## Sn2ZnSr [P21/m], (010)-oriented surface, 11.3 Å thick film
BEEF-vdW results
computed electronic band gap: 0.00 eV

## Sn3Ge3Se5Te [P3m1], Sb substituting for Sn (site 2 of 3), 1 in 9
r2SCAN results
computed energy of the lowest unoccupied state relative to the highest occupied state: 0.000 eV